Computed values

When Cd2Sb2O7 (space group Fd-3m) is calculated with DFT (r2SCAN), the ν of the strongest IR band is 706 cm-1, the intensity of the strongest IR band is 2852 km/mol, the summed IR intensity ΣI_IR is 7839 km/mol and the ω_LO,max is 785 cm-1.

We ran r²SCAN and HSE06 on Gd2 Ge2 O7 (space group P4_12_12) and found that its ν of the strongest IR band is 668 cm-1, its intensity of the strongest IR band is 1759 km/mol, its summed IR intensity ΣI_IR is 7974 km/mol and its ω_LO,max is 887 cm-1.